Simulation summary

crystal	system	theory	remark	harmonic free energy of adsorption at 10 Pa (200 °C) [eV]	harmonic free energy of adsorption at 10 Pa (300 °C) [eV]	harmonic free energy of adsorption at 10 Pa (400 °C) [eV]
Al(Me-amd)(C2H5)2 adsorbed on Al/Cu-terminated θ-CuAl2(101)	Me-amd: N,N'-dimethylacetamidinate	optB88-vdW//rev-vdW-DF2	the same calculation in rev-vdW-DF2 missed its lab check on binding energies	0.00	0.32	0.64